Simulation summary

Crystal; Space group; Theory; Calculated smallest direct gap [eV]
PbHg2STe2; Imm2; r²SCAN; 0.862